{"compound": "Mg2Cu3Zn", "space_group": "P63/mmc", "method": "GGA-PBEsol", "K_0 [GPa]": 99}
{"compound": "Nb2RhC", "space_group": "R-3m", "method": "GGA-PBEsol", "K_0 [GPa]": 247}
{"compound": "CuPdSe2Cl", "space_group": "Pnma", "method": "r2SCAN+rVV10", "K_0 [GPa]": 76}
{"compound": "MgNiB8O14", "space_group": "Amm2", "method": "r2SCAN+U", "K_0 [GPa]": 229}
{"compound": "ordered BeTe0.25Se0.75", "space_group": "P-43m", "method": "r2SCAN+rVV10", "K_0 [GPa]": 75}
{"compound": "ScHf2TaC4", "space_group": "R-3m", "method": "r²SCAN", "K_0 [GPa]": 238}
{"compound": "Zr2Nb3C4O", "space_group": "R-3m", "method": "GGA-PBEsol", "K_0 [GPa]": 268}
{"compound": "GaAl2C", "space_group": "P63/mmc", "method": "r²SCAN", "K_0 [GPa]": 115}
{"compound": "Sc2Ga3HO6F", "space_group": "P2/m", "method": "r²SCAN", "K_0 [GPa]": 44}
{"compound": "Re2MnCuSi5", "space_group": "Imm2", "method": "r²SCAN", "K_0 [GPa]": 241}
{"compound": "KNa8V3O3S9", "space_group": "P21", "method": "GGA-PBEsol", "K_0 [GPa]": 27}
{"compound": "HfTiCuAl5", "space_group": "Pmm2", "method": "r²SCAN", "K_0 [GPa]": 121}
{"compound": "Mg2TiH6", "space_group": "P-3m1", "method": "r²SCAN", "K_0 [GPa]": 31}
{"compound": "CsGaTe2", "space_group": "C2/c", "method": "r2SCAN+rVV10", "K_0 [GPa]": 14}
{"compound": "ScGa2Ge", "space_group": "P4/mmm", "method": "r²SCAN", "K_0 [GPa]": 84}
{"compound": "Sr3NdGe4O12", "space_group": "P4/mmm", "method": "r2SCAN+rVV10", "K_0 [GPa]": 193}
{"compound": "Sb2P3N7", "space_group": "C2/c", "method": "r²SCAN", "K_0 [GPa]": 125}
{"compound": "SrGe2O5", "space_group": "P-1", "method": "r²SCAN", "K_0 [GPa]": 122}
{"compound": "AgInS2", "space_group": "R-3m", "method": "r²SCAN", "K_0 [GPa]": 76, "expt.": "AgInS2 (chalcopyrite, I-42d): bulk modulus 54.1 GPa"}
{"compound": "Rb4Al2O5", "space_group": "P21/c", "method": "r²SCAN", "K_0 [GPa]": 48}
{"compound": "PbPdO2", "space_group": "Pccm", "method": "r2SCAN+rVV10", "K_0 [GPa]": 100}
{"compound": "Li4IrH5", "space_group": "I4/m", "method": "r²SCAN", "K_0 [GPa]": 51}
{"compound": "LiSc(TeO3)2", "space_group": "R3", "method": "r2SCAN+D4", "K_0 [GPa]": 31}
{"compound": "SrRhSi3", "space_group": "I4mm", "method": "r²SCAN", "K_0 [GPa]": 105}